DFT results

With N12, we obtain for In3AlGa2P3Sb3 (P31m, No. 157) (ordering with P31m symmetry, 33% of pairs unlike) a formation energy of -0.14 eV/atom. Calculations on CCl2F3I (Cmce, No. 64) with SevenNet-l3i5+D3(BJ) (machine-learned potential) (remark: doubtful: it relaxed to a cell whose proportions differ from the given one's by over 8%) yield a formation energy of -1.07 eV/atom. With MS-PBEl, we obtain for GePb8C (R3m, No. 160) (remark: doubtful: it includes the strain energy of another functional's geometry) a formation energy of 0.60 eV/atom. Calculations on ordered CdS0.5Se0.5 (Pmmn, No. 59) with r2SCAN meta-GGA yield a formation energy of -0.67 eV/atom. With MS1, we obtain for ZrGaZn2 (I4/mmm, No. 139) (remark: doubtful: it includes the strain energy of another functional's geometry) a formation energy of -0.26 eV/atom. With PET-OMat-S (machine-learned potential), we obtain for KBaAs (P-62m, No. 189) a formation energy of -0.72 eV/atom. With DFT-LDA, we obtain for RuCu4Al5 (C2/m, No. 12) (remark: doubtful: it includes the strain energy of another functional's geometry) a formation energy of -0.27 eV/atom. Calculations on Ti6Co5Ni (Immm, No. 71) with r2SCAN meta-GGA yield a formation energy of -0.41 eV/atom.